DFT (PBEsol) gives Fe5Pt4Pd in P4/mmm, #123 an elastic modulus C13 of 170.2 GPa, an elastic modulus C33 of 336.3 GPa, an elastic modulus C44 of 130.5 GPa, a highest spin magnetic moment among all atomic sites of 2.935 Bohr magnetons, a VRH Poisson's ratio of 0.294 and a vL (polycrystal) of 5.059 km s⁻¹.
DFT (PBEsol) predicts that Ni2AgSi in P4/mmm (remark: without LO-TO splitting) has an ω_max(Γ) of 356 cm⁻¹.
MS1 gives substitutional K on the Ti site in B11 TiAg in P4/nmm, #129 (1 in 16) (remark: doubtful: it includes the strain energy of another functional's geometry) an energy of substitution of 5.19 eV.
PET-OMat-S (machine-learned potential) predicts that a neutral Ni-on-Ge antisite defect (site 1 of 3) in Pd2Ni12Ge7 in P-6, #174 (42-atom cell, from the pure elements) has an energy of formation of 1.78 eV.
TASK gives MgCdHgS3 in Cm a calculated widest band gap in the vicinity of the Fermi level of 2.235 eV and a calculated HOMO-LUMO energy gap ΔEHL of 2.235 eV.
PBEsol+DMFT predicts that the (010) facet of Zr2Ti2C3 in C2/m, #12 (4.8 Å film) has a long-time d-shell moment in the paramagnet (maximum over sites) of 0.191 Bohr magnetons, a maximum instantaneous local moment of a d shell of 1.571 Bohr magnetons and a quasiparticle mass renormalization of 1.116.
PBEsol+DMFT gives the (100) facet of Mg4MnSTe4 in I-4, #82 (4.9 Å film) a long-time d-shell moment in the paramagnet (maximum over sites) of 4.788 Bohr magnetons and a maximum instantaneous local moment of a d shell of 4.811 Bohr magnetons.
r2SCAN+SOC predicts that substitutional Sn on the Sb site in Ca6NiSb2 in P-62m, #189 (1 in 12) (remark: doubtful: it includes the strain energy of another functional's geometry) has an energy of substitution of 1.20 eV.
r2SCAN meta-GGA predicts that substitutional Te on the P site (site 2 of 4) in InAl7P4As4 in Pm, #6 (1 in 16) has a unit-cell edge length a of 6.937 Å, a cell length b of 3.976 Å, a cell parameter along the c axis of 13.08 Å, a mean distance between the dopant and its 4 nearest neighbours of 2.688 Å and a relative variation of the volume per atom of 1.145 %.
PET-OMAD-S (machine-learned potential) predicts that CaSc4Ga5 in P4/mmm, #123 has a ΔHf of -0.60 eV per atom.
r2SCAN meta-GGA predicts that a neutral Zn-on-Ru antisite defect in TiRuZn in I4mm, #107 (27-atom cell) has an average outward displacement of the defect's nearest neighbors of 0.005 Å and a max. displacement of host atoms of 0.077 Å.
r2SCAN meta-GGA gives a thin film exposing the (100) face of FePt2Ni8 (about 12 Å thick (on the ordered crystal's own axes)) a magnetic moment of 0.91 μB/atom.